Simulation summary

Calculations on the second intermediate in the aqueous cleavage of the Si-H bond of SiHF2-H by OH⁻ (3 further explicit waters, etchant at 1 mol/L, associative path; at this point: with the bond broken and a new group on the center) with ωB97M-V/SMD//B3LYP-D4 yield an IAO charge on the central Si atom of 1.80 e, a charge of the departing H atom in the intrinsic atomic orbital basis of -0.64 e and a Wiberg bond index of the newly formed Si–O bond of 0.86.